Computed values

Au1 Cu1 Fe2 P2 (space group Cm, no. 8) / r²SCAN+rVV10 (remark: the magnetic order is undecided) / maximum atomic magnetic moment μ_max: 2.68 Bohr magnetons / μ_0M: 0.05 T / absolute spin polarisation at the Fermi level: 0.00 %
Co4 Ga5 Ni1 (space group P4/m, no. 83) / r2SCAN meta-GGA / bulk elastic modulus: 178 GPa
FeRuGe (space group Pnma) / r2SCAN meta-GGA / maximum atomic magnetic moment μ_max: 2.98 Bohr magnetons / μ_0M: 0.94 T / absolute spin polarisation at the Fermi level: 8 % / FM stabilisation energy against the most favourable competing order: 52 meV per magnetic atom
Ca2 Ge5 La3 (space group P-1, no. 2) / r2SCAN meta-GGA / atomic volume: 26.6 A^3/atom
Ga1 Mn2 Si1 Th1 (space group I4mm, no. 107) / r2SCAN meta-GGA / formation enthalpy: -0.53 eV/atom
Ca1 Cr2 O4 (space group Pmma, no. 51) / HSE06 hybrid DFT / net spin moment: 0.00 μB per atom
NaYV2O6 (space group Pmn21) / r2SCAN meta-GGA / density: 4.92 g/cm^3 / ΔE vs. competing phases: 53 meV atom⁻¹ / atomization energy per atom: 6.05 eV/atom / electronic density of states at the Fermi level N(E_F): 0.32 per eV per atom
C2 V3 (space group Cmcm, no. 63) / r2SCAN meta-GGA / net spin moment: 0.00 μB per atom
In3 N5 W1 (space group P2_1, no. 4) / r2SCAN meta-GGA / net spin moment: 0.00 μB per atom
Bi1 F7 Ru1 (space group I4/m, no. 87) / r²SCAN+rVV10 (remark: the magnetic order is undecided) / maximum atomic magnetic moment μ_max: 1.15 Bohr magnetons / μ_0M: 0.18 T
Lu3 O4 (space group Pnma, no. 62) / r2SCAN meta-GGA / density: 11.17 g/cm^3 / ΔE vs. competing phases: 146 meV atom⁻¹ / atomization energy per atom: 7.01 eV/atom
Cl1 F6 Sc1 (space group Cmcm, no. 63) / r2SCAN meta-GGA / net spin moment: 0.00 μB per atom
Ni3 O6 W1 (space group R3, no. 146) / r²SCAN+U / calculated minimum vertical gap between the valence and conduction bands: 2.80 eV
Br6 Cs2 Os1 (space group I4/mmm, no. 139) / r²SCAN+rVV10 / formation enthalpy: -1.15 eV/atom
Au2 Sb1 (space group P2_1/m, no. 11) / r²SCAN+rVV10 / atomic volume: 21.7 A^3/atom
Ag2 Ca2 O5 Si1 (space group P-1, no. 2) / r2SCAN meta-GGA / formation enthalpy: -2.21 eV/atom
Co2 Cu3 La1 (space group P6/mmm, no. 191) / r2SCAN meta-GGA / formation enthalpy: -0.08 eV/atom
Cu1 S4 Ti2 (space group Pm, no. 6) / r2SCAN meta-GGA / density: 3.78 g/cm^3 / atomization energy per atom: 4.87 eV/atom / electronic density of states at the Fermi level N(E_F): 0.516 per eV per atom
MnFeF5 (space group C2/c) / r²SCAN+U / maximum atomic magnetic moment μ_max: 4.13 Bohr magnetons / μ_0M: 0.00 T / FM stabilisation energy against the most favourable competing order: -83 meV per magnetic atom
Ga1 Mn4 Ni3 (space group P4/mmm, no. 123) / r2SCAN meta-GGA / modulus of rigidity (G): 43 GPa / Young modulus: 117 GPa
MgSO3·5H2O (space group P1, no. 1) / HSE06 hybrid DFT / calculated band gap: 6.41 eV
MnCoRhSb (space group F-43m), (110) surface / r2SCAN meta-GGA / E_vac − E_F: 4.39 eV
F8 Mn2 Na8 O3 Zn1 (space group P3m1, no. 156) / r²SCAN+U / net spin moment: 0.00 μB per atom
Mn8 Sn5 Ti7 (space group P4/m, no. 83) / r2SCAN meta-GGA / atomic volume: 17.2 A^3/atom